r²SCAN predicts that orthorhombic Cu$_{6}$Ga$_{4}$HfZn$_{2}$ (space group Immm, #71) has a volume of 13.6 Å³ per atom.

HSE06 predicts that double perovskite CoMnO$_{6}$Y$_{2}$ has a volume of 10.9 Å³ per atom.